First-principles data

- SrPbSO6 (P312): DFT-PBEsol (remark: without LO-TO splitting) top zone-centre optical mode 700 cm-1
- TiAs (P-6m2): DFT-HSE06 (remark: without LO-TO splitting) top zone-centre optical mode 259 cm-1
- Hg2Cd3S2Te3 (Imm2): PET-MAD-S 1.6 (machine-learned potential) (remark: without LO-TO splitting) top zone-centre optical mode 240 cm-1
- CdGeP2 (P-4m2): DFT-r2SCAN (remark: without LO-TO splitting) top zone-centre optical mode 368 cm-1
- K4H2ClBr (P2/m), +3% isotropic strain within the (001) plane: DFT-PBEsol (remark: without LO-TO splitting) top zone-centre optical mode 568 cm-1
- BaY3Pd (Pm-3m): DFT-PBEsol (remark: without LO-TO splitting) top zone-centre optical mode 195 cm-1
- Au5Al (P-62m): PET-OMat-S (machine-learned potential) (remark: without LO-TO splitting) top zone-centre optical mode 172 cm-1
- Li4AgCl5 (R3m): PET-OMat-S (machine-learned potential) (remark: without LO-TO splitting) top zone-centre optical mode 407 cm-1
- IrRu7 (Fm-3m): PET-MAD-S 1.6 (machine-learned potential) (remark: without LO-TO splitting) top zone-centre optical mode 182 cm-1
- MnCo3 (Pm-3m): MEAM (force field) (remark: without LO-TO splitting) top zone-centre optical mode 241 cm-1
- NaGeO6I (P312): WC (remark: without LO-TO splitting) top zone-centre optical mode 663 cm-1
- PtS (P42/m), -4.5% uniaxial strain along [110], other dimensions held: DFT-PBEsol (remark: without LO-TO splitting) top zone-centre optical mode 476 cm-1
- Sr3ZnO (Pm-3m): DFT-PBEsol (remark: without LO-TO splitting) top zone-centre optical mode 225 cm-1
- SrTiSb (I4/mmm): DFT-PBEsol (remark: without LO-TO splitting) top zone-centre optical mode 226 cm-1
- Hf3InN (Pm-3m): rVV10 (remark: without LO-TO splitting) top zone-centre optical mode 446 cm-1
- Sc3Ru2Cu (Cmmm): DFT-PBEsol (remark: without LO-TO splitting) top zone-centre optical mode 266 cm-1